First-principles data

Dy4Ni2InGe4 (C2/m) / DFT (r2SCAN) / N(E_F): 0.29 per eV per atom
CrCo2Pd9 intermetallic (P4/mmm) / DFT (r2SCAN) / d_NN(Co–Pd): 2.72 Å / d_NN(Cr–Pd): 2.72 Å / Pd–Pd nearest-neighbor distance: 2.72 Å
O8P2Rb2Zr (P-3) / DFT (r2SCAN) / electron band mass: 3.20 m0
AcCu2Al intermetallic (R-3m) / DFT (r2SCAN) / interband contribution to ε_2 at 3 eV: 9.4 / interband contribution to ε_2 at 5 eV: 4.6
ordered RbTe0.5S0.5 (Pnma) / hybrid DFT (HSE06) / calculated bandgap energy: 2.70 eV
MgAg8Sn2 intermetallic (Immm) / DFT (r2SCAN) / DOS(E_F) (with SOC): 0.31 per eV per atom
Ba3Ca2Mg2Au4 intermetallic (P-3m1) / DFT (r2SCAN) / calculated fundamental gap including spin–orbit effects: 0.00 eV
Ca2Rh3IrGe4 (P-4m2) / DFT (r2SCAN) / dip position in the reflection spectrum: 440 nm / R_min at the reflectivity dip: 39 %
nickel aluminum silicide (Ni4Al3Si) (R3) / DFT (r2SCAN) / Re(ε) at 633 nm: 9.3 / ε_2 at 633 nm: 16
AsBBa2Pt6 (R-3m) / DFT (r2SCAN) / 5d-projected local density of states at the Fermi level per eV per barium atom: 0.27 / 5d-projected local density of states at the Fermi level per eV per platinum atom: 0.43 / 2p-projected local density of states at the Fermi level per eV per boron atom: 0.26 / 4s-projected local density of states at the Fermi level per eV per arsenic atom: 0.016 / 4p-projected local density of states at the Fermi level per eV per arsenic atom: 0.28
NaO6SbW (Imma) / DFT (r2SCAN) / d_NN(W–O): 1.90 Å / d_NN(Sb–O): 1.97 Å / d_NN(Na–O): 2.53 Å
AgGa5Se8 (P-42m) / r2SCAN+rVV10 shifted to the HSE06 gap / real part of the refractive index at 589 nm with the electric field perpendicular to c: 2.89 / index of refraction for c-polarized light (589 nm): 2.98